First-principles data

Formula & Symmetry & Case & Method & Remark & Result & observed \\
\hline
Ba2Sb & I4/mmm & - & r2SCAN & - & cell volume per atom 44 Å3/atom & - \\
tetragonal Fe$_6$ZnGe & P4/mmm & - & vdW-DF-cx+SOC & - & theoretical band gap 0.0 eV & - \\
Cs2NiF5 & P4/mmm & -3.6% uniaxial strain along [001] & PBEsol+SOC & - & magnetic moment per atom 0.0 μ_B/atom & - \\
Au3AlRh2S6 & C2/m & - & HSE06 & - & theoretical band gap 2.0 eV & - \\
tetragonal K$_2$ScH$_5$ & P4/mmm & - & HSE06 & - & theoretical band gap 3.6 eV & - \\
Ti2CuAl5 & P4/mmm & - & EAM (force field) & - & G$_{Hill}$ 29.91 GPa; Hill Young's modulus E$_H$ 77.44 GPa; elastic stiffness coefficient c$_{11}$ 98.08 GPa; elastic stiffness coefficient c$_{12}$ 60.92 GPa; elastic stiffness coefficient c$_{13}$ 46.68 GPa; elastic stiffness coefficient c$_{33}$ 73.11 GPa & - \\
rhombohedral Sc$_5$InGaN$_7$ & R3m & - & r2SCAN & - & theoretical band gap 1.1 eV & - \\
hexagonal ZnTe & P6$_4$22 & +2.4% biaxial strain parallel to (11-20) & WC & - & strain-induced change in total energy 9.928 meV per atom; mean biaxial stress (tension positive) 2.633 GPa & - \\
tetragonal TaMo$_8$ & I4/mmm & - & EAM (force field) & - & G$_{Hill}$ 116.2 GPa; Hill Young's modulus E$_H$ 302.8 GPa; elastic stiffness coefficient c$_{11}$ 423.3 GPa; elastic stiffness coefficient c$_{12}$ 172.0 GPa; elastic stiffness coefficient c$_{13}$ 171.3 GPa; elastic stiffness coefficient c$_{33}$ 420.4 GPa & - \\
hexagonal SrCuSb & P-6m2 & - & r2SCAN & doubtful & electron-phonon resistivity at 300 K 65 micro-ohm cm & - \\
orthorhombic TaNb$_2$Mo$_3$ & Amm2 & - & PBEsol & - & density of electronic states g(E) within roughly 0.2 eV on either side of the Fermi level 0.623 states/eV per atom; G$_{Hill}$ 82.68 GPa; Hill Young's modulus E$_H$ 221.9 GPa; direction-averaged Drude plasma frequency 7.484 eV; orientationally averaged ρλ figure of merit 7.137 10⁻¹⁶ Ω m²; Poisson's ratio (Voigt–Reuss–Hill average) 0.342 & - \\
rhombohedral ordered GaAs$_{0.2}$Sb$_{0.8}$ & R3m & - & r2SCAN & without LO-TO splitting & highest-frequency Γ mode without LO–TO splitting 251 cm^-1 & - \\
rhombohedral LaCu & R-3m & - & rSCAN & - & E$_f$ -0.1 eV atom⁻¹ & - \\
ZrS2 & P63mc & - & HSEsol & - & theoretical band gap 1.7 eV & ZrS2 (phase not stated): band gap = 1.68 eV (indirect) \\
Pb3Ge2Si & Imm2 & - & r2SCAN & - & E$_f$ 0.2 eV atom⁻¹ & - \\
AlInGa4P2Sb4 & Cm & - & r2SCAN-L & doubtful: it includes the strain energy of another functional's geometry & formation energy referenced to the P3m1 phases of InGa$_2$PSb$_2$ and AlGa$_2$PSb$_2$ 1.469 meV per atom & - \\
tetragonal Mg$_4$Al & I4/m & - & PBEsol & without LO-TO splitting & highest-frequency Γ mode without LO–TO splitting 254 cm^-1 & - \\
orthorhombic Cs$_2$GeP$_2$ & Ibam & -3.6% biaxial strain parallel to (100) & HSEsol+SOC & - & theoretical minimum vertical band gap 2.274 eV; strain-induced change in total energy 16.66 meV per atom; mean biaxial stress (tension positive) -2.297 GPa & - \\
orthorhombic Ta$_2$NbV$_3$Mn$_6$ & Cmmm & +3% biaxial strain parallel to (010) & mBEEF & - & density of electronic states g(E) within roughly 0.4 eV on either side of the Fermi level 0.380 states/eV per atom & - \\
rock-salt InN & Fm-3m & -0.8% biaxial strain in the (110) plane & HSE06 & - & density 8.669 g cm⁻³; average nearest-neighbor distance 2.301 Å; shortest In nearest-neighbour distance 2.301 Å; distance from indium to the furthest atom in its first coordination sphere 2.316 Å; strain along the (110) plane normal 0.504 % & unstrained InN (hexagonal, P63mc): density = 6.88 g/cm³ (298 K) \\
trigonal SnSb$_4$Te$_7$ & P-3m1 & - & rVV10 & - & G$_{Hill}$ 22.26 GPa; Hill Young's modulus E$_H$ 55.55 GPa; elastic stiffness coefficient c$_{11}$ 72.92 GPa; elastic stiffness coefficient c$_{12}$ 18.61 GPa; elastic stiffness coefficient c$_{13}$ 25.90 GPa; elastic stiffness coefficient c$_{33}$ 47.65 GPa & - \\
tetragonal La$_2$Mn$_2$O$_3$Te$_2$ & I4/mmm & - & r2SCAN & - & min. optical phonon freq. at Γ (imag. as negative) 61.33 cm^-1 & - \\
L12 TiCo3 & Pm-3m & -1.2% biaxial strain in the (110) plane & LAK & doubtful & density of electronic states g(E) within roughly 0.2 eV on either side of the Fermi level 0.711 states/eV per atom; mean carrier speed at the Fermi energy 2.950 10⁵ m/s; spin polarization around the Fermi energy -92.16 %; highest spin moment of any atom 1.427 μ_B & - \\
rhombohedral Rb$_5$CuSb$_2$ & R-3m & keeping the K$_5$CuSb$_2$ lattice & CAM-B3LYP & - & theoretical minimum vertical band gap 4.429 eV & - \\